Compound; Symmetry; System; Functional; Remark; Result
(0001) face of beta-Si3N4 bearing 6.0 NH2 and 6.0 NH species per square nanometre; -; "N atom (in C4H13N2Si; bonded to 2 C and Si) of the adsorbed product of the step N-SiH2(NEt2)* + NH2 → N-SiH(NH2)(NEt2)* + H (earlier: SiH2(NEt2)2 binds at N-H and loses NEt2 as HNEt2), adsorption density 0.67 nm⁻²"; HSE06 ΔSCF on r2SCAN+rVV10 geometries; "not checked against measurements; the product may have lower forms"; N 1s binding energy shift with respect to N bonded to 2 C and Si in vapour-phase SiH2(NEt2)2 -1.05 eV
pristine molybdenum (110) substrate; -; "surface Mo atom (bonded to H and 10 Mo; level with the adsorbate-free surface's top heavy atom; one of 2 alike) beside the adsorbed product of the step Ti(NMe2)3* → Ti(NMe2)2* + NMe2* (earlier: Ti(NMe2)4 dissociates at its bond to NMe2), adsorption density 0.89 nm⁻²"; RPBE ΔSCF on r2SCAN+rVV10 geometries; "its lab check passed, but had no case like this; the product may have lower forms"; "binding energy of the Mo 3d5/2 photoemission line (zero at the Fermi level, calibrated using one measured line) 227.58 eV; XPS chemical shift of Mo 3d5/2 from the substrate component -0.32 eV"
adsorbate-free TiN(111) ending in a top layer of Ti; -; etch step HF(g) → F (on 3 Ti) + H (on 3 Ti) (HF breaking its H-F bond), surface unit cell of 0.93 nm²; r2SCAN+rVV10; "its electronic state is in doubt; r2SCAN+rVV10's magnetism here may be an artefact"; "interatomic F-H distance in the activated complex (bond cleaved by the reaction) 1.08 angstrom; lower bound on the barrier's imaginary frequency along the reaction coordinate at the transition state 439 cm^-1"
HfZrO4; Pc; La_Zr-V_O, at an O site coordinated by 1 Hf and 2 Zr (mean distance 2.11 Å), magnetic moment 1 μB in charge state -2 and 0 μB in charge state -3; DFT-r2SCAN; "one charge is never the lowest (negative U); such energies were too low in their lab check"; vertical optical ionization energy, electron to the conduction band, initial charge state -3 0.83 eV
Mn diffusion along the coincidence interface of Cu(111) with bcc Ta(110); -; 14:10 coincidence cell, rotation angle 10.2°, Ta strained by 3.1% and -2.7%; RPBE; "the same calculation in r2SCAN missed its lab check; an idealized interface; may depend on the cell's width"; "energy barrier for migration along [-101] of the pair formed by Mn on a Cu site and a Cu vacancy 0.95 eV; energy barrier for migration along [1-21] of the pair formed by Mn on a Cu site and a Cu vacancy 0.95 eV"
ferroelectric Pca2_1 Hf0.5Zr0.5O2(111) film sandwiched between Ru(0001) electrodes under short-circuit conditions; -; 6 cation planes thick, ordered alloy, hcp Ru strained to fit the film, abrupt single-domain model, polarization counted from cubic fluorite, with Mo in place of all the outermost cations and 1 O added for each outermost cation at its top interface, polarized toward the top interface; LDA on r2SCAN+rVV10 geometries; "not checked against measurements; rough, as the potential in the film isn't linear; the film became distorted at an interface"; normal component of the electric field within the film (negative if directed against the polarisation) 1.9 MV/cm
Ir; Fm-3m; defect pair of aluminum and off-center fluorine, each replacing one iridium atom,, supercell size: 108 sites; DFT-r2SCAN; "not checked against measurements; may include binding to the vacancy beside F; only an order of magnitude, with no vibrational entropy"; "equilibrium log₁₀[c_pair/(c1 c2)] in dilute solution at 100 °C (c1 and c2 for unpaired atoms, all concentrations per host atom) 14.1; equilibrium log₁₀[c_pair/(c1 c2)] in dilute solution at 400 °C (c1 and c2 for unpaired atoms, all concentrations per host atom) 8.0"
SiH4 adsorbed on Ru(0001) precovered with 3.1 Me-amd per nm²; -; 1.59 nm² cell, Me-amd: N,N'-dimethylacetamidinate; r2SCAN+rVV10//rev-vdW-DF2; "the same calculation in rev-vdW-DF2 missed its lab check on clean surfaces; an adsorbed state may be short-lived; it may split as it lands"; surface binding energy of the adsorbate, Eb (negative if bound) -2.30 eV
baddeleyite-type HfO2; -; Y_Hf-Y_Hf, charge -1, spin 1/2, about C1 symmetry, nucleus: Y with 7 O at 2.17 to 2.31 Å, part of the defect, 2.26 Å from the atom with the most spin; DFT-HSE06; "a lower, rearranged state exists; the isotropic part lacks core polarization"; "⁸⁹Y isotropic hyperfine coupling constant 4.00 MHz; ⁸⁹Y dipolar hyperfine coupling constant T (A∥ = A_iso + 2T) -0.30 MHz"
CH3C(O)2CHC(CH2)O* + O* → CH3C(O)2CHC(CH)O* + OH* on Rh(100); -; -; harmonic transition-state theory on r2SCAN+rVV10//rev-vdW-DF2; the same calculation in rev-vdW-DF2 missed its lab check on barriers; "log₁₀(k1/s⁻¹), forward step, per site with θ = 1 for each adsorbed reactant, T = 200 °C -1.6; log₁₀(k1/s⁻¹), forward step, per site with θ = 1 for each adsorbed reactant, T = 300 °C 0.9; log₁₀(k1/s⁻¹), forward step, per site with θ = 1 for each adsorbed reactant, T = 400 °C 2.6; log10 of the reverse rate coefficient in s⁻¹ per surface site at 300 °C, for unit coverages of the reacting species 3.6"
amorphous-phase SnO2; -; one Kr atom, at one cell's bottleneck, in a ring of 5 Sn and 5 O atoms, centred 1.56 Å from the nearest atom of the undisturbed glass, closest contact Kr to O 2.45 Å, at the transition state; r2SCAN+rVV10; "a learned potential made the glass; bonds of the glass change; a lower path may be missing"; "q_Bader(Kr) 0.02 e; maximum atomic displacement of the glass 1.13 angstrom; strain energy stored in the glass 2.50 eV; deformation energy E_def remaining after guest removal 0.04 eV"
Zn/1T-HfS2 monolayer (single adatom); -; without surface reaction; rev-vdW-DF2; the same calculation in r2SCAN+rVV10 missed its lab check; adatom binding energy Eb, free-atom reference (positive = bound) 0.16 eV
nitrogen vacancy near the Al2SiO5/GaN(0001) interface; -; 4.1 Å into the GaN from interface 1 (Ga-face (0001) GaN against Al2SiO5), site bonded to 4 Ga; HISS; "one site in one model; a metastable level in HSE06; the same calculation in HSE06 missed its lab check"; "defect transition level (+3/+2) above EV of GaN 0.85 eV; defect transition level (+2/+1) above EV of GaN 0.80 eV"
zinc blende CdTe; F-43m; V_Te, spin-polarized, total moment 1 μB at charge state +1 and 0 μB at charge state 0; HISS; "one charge is never the lowest (negative U); one vibration describes it poorly; such values missed their lab check"; "Huang–Rhys factor S for relaxation in charge state +1 from the geometry of charge state 0 150; ħΩ (charge +1, +1/0 configuration coordinate) 5 meV; Huang–Rhys factor S for relaxation in charge state 0 from the geometry of charge state +1 86; ħΩ (charge 0, +1/0 configuration coordinate) 14 meV"
initially bare α-quartz SiO2(0001), closed by siloxane bridges, after replacing 2.8 O per nm² by 2 F each; -; reaction O(surface) + 2 HF(g) → 2 F(surface) + H2O(g), 1.44 nm² cell; RPBE//r2SCAN+rVV10; not checked against measurements; "mean differential reaction energy over the range from zero to this coverage -1.63 eV; mean reaction energy between 1.4 nm⁻² and this coverage -1.50 eV"
amorphous InGaZnO4 with a surface OH density of 6.9 nm⁻²; -; reaction OH* + H2O2 → OOH* + H2O (surface group's replacement), 1.16 nm² surface cell; r2SCAN+rVV10; "one patch of a glass that a learned potential made; so low a frequency is only rough"; lower limit for the imaginary reaction-coordinate frequency of the activated complex 124 cm^-1
water-induced Si–Si bond scission in the Si(SiH3)F2-SiH3 cluster model of silicon in aqueous solution; -; pure water, 2 explicit water molecules added, via the associative pathway; r2SCAN-D4/SMD//B3LYP-D4; "this method missed its lab check; the change with temperature is unreliable"; "per-bond log10 TST rate (rate in s⁻¹) in water alone at T = 80 °C -1.2; per-bond log10 TST rate (rate in s⁻¹) in water alone at T = 160 °C -0.2"
amorphous MgAl2O4; -; reaction Mg-O + HF → Mg-F + H-O of one molecule with one Mg-O bond, at one 2.01 Å bond picked for a low transition state, with the attacked Mg bonded to 5 O, and the leaving O to 2 Al and 1 Mg at angles of 98° and 151° to the bond; transition-state theory on r2SCAN+rVV10; "not checked against measurements; a learned potential made the glass; other bonds change too; may be several orders of magnitude too high; the search is unsure in glasses with a metal; includes the molecule's move from another atom, where it may react more easily; the attacked bond doesn't fully break; no tunnelling or back reaction"; log₁₀ k (k in s⁻¹, from the reactant complex, 25 °C) 10.5
MeOH adsorbed on Pt(111), with a quarter layer of O in fcc hollows (2×2); -; molecular adsorption, coverage 0.94 nm⁻²; RPBE; not checked against measurements; adsorption energy, negative when adsorption is favourable -0.08 eV
a Si vacancy near the interface of SiO2 on Si(111); -; 7.8 Å into the Si from interface 2, at a site bonded to 4 Si; DFT-HSE06; "one site in one model; one charge is only metastable; this method missed its lab check"; "thermodynamic charge-state transition energy (+2/+1) from the top of the silicon valence band -0.10 eV; (+2/+1) charge transition level below the CBM of Si 1.23 eV; Fermi level above the amorphous SiO2 VBM at which charge states +2 and +1 have equal formation energy 3.55 eV; trap level (+2/+1) below EC of a-SiO2 3.92 eV"
zinc blende GaAs; -; Be_Ga-H_i, energetically preferred configuration in each charge state; DD-r2SCAN; -; "algebraically smallest eigenvalue of Pij, the elastic dipole tensor, in the 0 charge state (positive if the crystal expands) -1.7 eV; second-largest principal component of the elastic dipole tensor for charge state 0 (positive if the defect expands the lattice) -1.7 eV; P1 in the 0 charge state (elastic dipole principal values ordered P1 ≥ P2 ≥ P3, positive for dilatation of the crystal) 2.2 eV"
(110)-oriented silicon in which every top surface atom carries one F atom; -; etch step F2(g) → F (on a further Si) + F (on the site's neighbour Si), with the surface's Si-Si parted (the first reaction of F2 near the Si-Si chain bond of (*Si)(*SiF)2SiF), 1.25 nm² supercell; HSE06-D3(BJ)//r2SCAN+rVV10; not checked against measurements; "reactant adsorption energy (negative if bound) -0.04 eV; reaction energy ΔEr (product relative to isolated reactants) -6.65 eV"
interstitial P just below the surface of Mo/Si-terminated tetragonal MoSi2(110); -; P coverage of 1.9 atoms/nm², most favorable site 2.15 to 4.3 Å beneath the surface; rev-vdW-DF2; metastable, as a structure with a displaced host atom lies over 1 eV lower; "lowest of the three vibrational frequencies of P (host atoms fixed) 201 cm^-1; middle of three vibrational eigenfrequencies with only the P atom free to move 332 cm^-1; P vib. freq. (fixed host, max. of 3 modes) 570 cm^-1"
•N≡Ga3 dangling bond with an added F, near the interface of SiO2 on polar-face Al0.25Ga0.75N; -; depth 1.1 Å in the Al0.25Ga0.75N, N-polar (000-1) face against SiO2, interface 2; DFT-r2SCAN; "one site in one model; the site was built around H, so may be tight; a lower structure may be missing; the passivant doesn't stay bonded at the defect; the defect moves or rebonds away from this site; not checked against measurements"; energy gained by moving F from an interstitial site 4.8 Å into Al0.25Ga0.75N to the bound site, EF at the conduction-band edge of Al0.25Ga0.75N -0.13 eV
SnS2; P-3m1; 1T polytype, in shear on (0001) along [1-100], other stresses relaxed; rev-vdW-DF2; "the same calculation in r2SCAN+rVV10 missed its lab check; the indices depend on the axes' setting, which may be turned 180° about c from the usual one"; theoretical shear strength at the first true-stress peak 0.43 GPa
F_i defect in amorphous In-Ga-Zn oxide, cation ratio In:Ga:Zn = 1:1:2; -; site where it relaxes to a fluoride ion in the -1 charge state, F coordinated to Ga (1.91 Å) and In (2.22 Å), Fermi level at the CBM, relative to ½F2; DD-PBE0; "a learned potential made the glass; not checked against measurements; one site in one model; includes a lasting rearrangement of the glass"; formation energy in charge state -1 -3.68 eV
Si2N2O; Cmc21; V_O-V_Si, energetically preferred configuration in each charge state; DD-r2SCAN; "the supercell may bias an open shell's anisotropy; not checked against measurements"; "strain derivative of the defect formation energy, dE_f/dε, for biaxial tension in the (001) plane, q = -1, EF at the VBM -120 meV/%; dE_f/dε (uniaxial stress ∥ [100], tensile ε > 0, q = -1, EF = E_VBM) 2 meV/%"
a free-standing (-111) film of 6 cation layers cut from monoclinic (P21/c) ZrO2; -; with 2 H2O taken up on each face, doped with 2 Y for Zr and 1 O vacancy per 44 Å² cell, dopants in the middle layers; r2SCAN+rVV10; "not checked against measurements; sensitive to the arrangement of H; the k-mesh can miss a band edge"; "ionization energy (IE) on the side with the higher vacuum energy 6.66 eV; ionization energy (IE) on the side with the lower vacuum energy 6.22 eV; electron affinity Eea of the termination with the higher vacuum energy 2.78 eV; depth of the conduction band minimum below the lower of the two surface vacuum levels 2.34 eV; computed energy band gap (counting any surface states) 3.88 eV"
wurtzite Al0.67Sc0.33N(0001) capacitor with short-circuited Pt(111) electrodes; -; 8 cation planes thick, ordered alloy with zigzag chains of the rarer cation, fcc Pt strained to fit the film, single domain, with 1/3 O added for each outermost cation at its top interface, polarized toward the top interface, at the interface that the polarization points toward; r2SCAN+rVV10; "not checked against measurements; an interface reacted"; maximum O–cation rumpling at the film's termination (positive for O outward) -0.69 angstrom
a-InGaO (In:Ga = 2:1); -; "O atom (bonded to 3 In and 1 Ga; 2.78 Å from the defect) at an O vacancy holding two H (charge 0; as two H on metals; the missing O was bonded to 1 In and 2 Ga; nearest metals Ga at 1.9 Å, Ga at 2.0 Å, In at 2.5 Å, In at 3.1 Å and In at 3.3 Å)"; DFT-r2SCAN; "not checked against measurements; a learned potential made the glass; with the core hole its sign may differ"; "O 1s binding energy shift in the initial-state approximation, relative to the O mean in the pristine film 0.47 eV; initial-state O 1s core-level binding energy shift relative to the same atom in the defect-free structure 0.21 eV"
aqueous-phase reaction of F⁻ with SiF3-SiH(SiH3)2 (Si cluster model) that breaks the Si-Si bond; -; 3 extra explicit H2O, [etchant] = 1 M, associative alternative to the lowest pathway found; r2SCAN-D4/SMD//B3LYP-D4; "this method missed its lab check; rough, as a constrained structure stands in for a saddle"; largest free energy barrier at 25 °C measured from the reactants or any preceding minimum 50.2 kJ mol⁻¹
hydroxylated monoclinic ZrO2(001) slab carrying 7.5 bridging OH groups per square nanometer; -; band of the Mo-O stretch of O bonded to Mo (one mode per cell) at the reacting site after the step O-H* + MoO2Cl2 → O-MoO2Cl* + HCl, 1.1 nm² supercell; r2SCAN+rVV10; the product may have lower forms; "avg. bond length (stretching bonds) 1.689 angstrom; k∥ (Cartesian, interatomic, along the bond) 47.1 eV/Å²"